| crystal | symmetry | case | theory | result |
|---|---|---|---|---|
| BaCa2P2 | P-3m1, #164 | -1.5% [11-20] uniaxial strain | SCAN | strain energy per atom 1.233 meV atom⁻¹; uniaxial tensile stress (negative in compression) -0.876 GPa |
| ordered MoAs0.5P0.5 | Pmc2_1, #26 | - | r²SCAN | length of lattice vector a 3.317 angstrom; unit cell dimension b 6.331 angstrom; c 5.873 angstrom; ρ_calc 8.017 g/cm³; average nearest-neighbour interatomic distance 2.482 angstrom |